Q: What does r²SCAN give for CoRhTaZn (#216) (+1.2% biaxial strain parallel to (110))?
A: The total magnetic moment per atom is 0.26 μ_B/atom.

Q: What does GGA-PBEsol give for MnFe8Pd2Ni (Pmm2) (+1.2% uniaxial strain along [001]) (remark: doubtful)?
A: The lattice parameter a is 3.541 Å, the unit-cell parameter b is 3.616 Å, the c lattice constant is 10.92 Å, the ρ is 9.183 g/cc, the avg. NN distance rNN is 2.487 Å and the minimum first-shell distance around Pd is 2.531 Å.